Computed values

Task: estimate the OFR2 result for substitutional As on the Se site in Cu3PSe4 (P-43m) (1 in 16).
Answer: N(E) within ~0.4 eV of E_F 0.410 states/eV per atom

Q: What does PET-OMat-S (machine-learned potential) give for AgCa2 (P-62m)?
A: The C44 is 18.47 GPa, the ν (Hill average) is 0.309, the isotropic aggregate V_P is 3.644 km s⁻¹, the transverse wave speed c_T in a polycrystalline solid is 1.916 km s⁻¹ and the elastic Debye temperature θ_D is 203.0 K.